First-principles data

DFT (PBE) run on YLuTa2O8 (yttrium lutetium tantalum oxide) [No. 5] finished: formation energy = -3.29 eV/atom
MACE-MPA-0 (machine-learned potential) run on HT-clinoenstatite MgSiO3 finished: formation energy = -2.97 eV/atom [experiment: MgSiO3 (Pbca): formation enthalpy -1546 kJ/mol (298 K)]
PBE+U run on MgCr2F10 (magnesium chromium fluoride) [No. 5] finished: formation energy = -2.90 eV/atom
DFT-LDA run on NaLiAu2Se2 (sodium lithium gold selenide) [No. 99] finished: formation energy = -0.46 eV/atom